Calculated properties

InGaAs2 [P3m1], (0001) plane strained biaxially by -1% | PBE | strain energy per atom 2.098 meV per atom | average in-plane stress (σxx + σyy)/2 (tensile > 0) -1.233 GPa
W2MoSi6 [Fmmm], ε = +1.6% along [010], all other strain components zero | PET-OMAD-S (machine-learned potential) | strain energy per atom 5.185 meV per atom | applied uniaxial stress (σ > 0 for tension) 7.580 GPa
BaCoF4 [Cmc21], +1% biaxial strain in (001), no Poisson relaxation | MACE-MPA-0 (machine-learned potential) | strain energy per atom 1.155 meV per atom | average in-plane stress (σxx + σyy)/2 (tensile > 0) 1.115 GPa
Hf3Zr3CN5 [Cm], +3% uniaxial strain along [100], other dimensions held | PET-MAD-S 1.6 (machine-learned potential) | strain energy per atom 15.43 meV per atom | applied uniaxial stress (σ > 0 for tension) 13.46 GPa
Sc5InN6 [C2/m], -1.6% biaxial strain in the (001) plane | MACE-MPA-0+D3(BJ) (machine-learned potential) | strain energy per atom 8.720 meV per atom | average in-plane stress (σxx + σyy)/2 (tensile > 0) -7.971 GPa
Se [P3121], -1.5% biaxial strain in the (0001) plane | PBE+D3(BJ) | strain energy per atom 1.112 meV per atom | average in-plane stress (σxx + σyy)/2 (tensile > 0) -0.504 GPa
Co3NiSi4 [R3], +3% biaxial strain in the (0001) plane | PBE (remark: doubtful) | strain energy per atom 22.64 meV per atom
CdHgSeTe [P3m1], +4.5% shear strain between [0001] and [11-20] | PET-OMat-S (machine-learned potential) | strain energy per atom 2.361 meV per atom | τ_shear 0.502 GPa
Ba2HfO4 [I4/mmm], -2% axial strain in the [001] direction | PET-OMat-S (machine-learned potential) | strain energy per atom 3.487 meV per atom | applied uniaxial stress (σ > 0 for tension) -3.363 GPa
Li8SiO6 [P63cm], [11-20]–[1-100] shear strain: +4.5% | PET-OMAD-S+D3(BJ) (machine-learned potential) | strain energy per atom 3.076 meV per atom | τ_shear 2.550 GPa
4H-SiC, +1% axial strain in the [0001] direction | PBE+D3(BJ) | strain energy per atom 1.691 meV per atom | applied uniaxial stress (σ > 0 for tension) 5.341 GPa
Sr2PtO2S2 [Imm2], +1% axial strain in the [001] direction | MACE-MPA-0 (machine-learned potential) | strain energy per atom 0.560 meV per atom | applied uniaxial stress (σ > 0 for tension) 0.871 GPa
TaCoCu [Cmcm], [001]–[010] shear strain: +1.5% | PET-OMat-S (machine-learned potential) | strain energy per atom 0.643 meV per atom | τ_shear 1.055 GPa
delta-WN, (0001) plane strained biaxially by -3% | PET-MAD-S 1.6 (machine-learned potential) | strain energy per atom 38.29 meV per atom | average in-plane stress (σxx + σyy)/2 (tensile > 0) -22.09 GPa
GeSi2O6 [C2], +1.5% biaxial strain in (100), no Poisson relaxation | rigid-ion Morse (force field) | strain energy per atom 1.321 meV per atom | average in-plane stress (σxx + σyy)/2 (tensile > 0) 0.987 GPa
NaLiTa2O6 [R3], +0.75% axial strain in the [0001] direction | MACE-MPA-0 (machine-learned potential) | strain energy per atom 0.358 meV per atom | applied uniaxial stress (σ > 0 for tension) 1.310 GPa
perovskite NaMgF3 [Pnma], (001) plane strained biaxially by +1.5% | PET-OMat-S+D3(BJ) (machine-learned potential) | strain energy per atom 2.332 meV per atom | average in-plane stress (σxx + σyy)/2 (tensile > 0) 2.121 GPa
In4Ga4Se6TeS [Amm2], +2% axial strain in the [010] direction | PET-OMAD-S (machine-learned potential) | strain energy per atom 0.973 meV per atom | applied uniaxial stress (σ > 0 for tension) 0.650 GPa
AgBiCr2O8 [I-4], [100]–[001] shear strain: +3.6% | PBEsol | strain energy per atom 1.408 meV per atom | τ_shear 1.023 GPa
InGa4P3As2 [R3m], (10-10) plane strained biaxially by -2% | MACE-MPA-0+D3(BJ) (machine-learned potential) | strain energy per atom 7.993 meV per atom | average in-plane stress (σxx + σyy)/2 (tensile > 0) -2.894 GPa
InAlN2 [P3m1], +1% biaxial strain in the (0001) plane | PBE+D3 | strain energy per atom 2.270 meV per atom | average in-plane stress (σxx + σyy)/2 (tensile > 0) 2.992 GPa
PbO, sheet, +2% uniaxial strain along a shortest lattice vector, other dimensions held | PBEsol | strain energy per atom 0.925 meV per atom | uniaxial stress (tension positive) 0.532 N/m
ScTaS2 [P-3m1], +3% biaxial strain in the (11-20) plane | SevenNet-l3i5 (machine-learned potential) | strain energy per atom 21.87 meV per atom | average in-plane stress (σxx + σyy)/2 (tensile > 0) 6.875 GPa
CoPtSi2 [Pmc21], [100]–[010] shear strain: +1.12% | PET-OMat-S (machine-learned potential) | strain energy per atom 0.592 meV per atom | τ_shear 1.279 GPa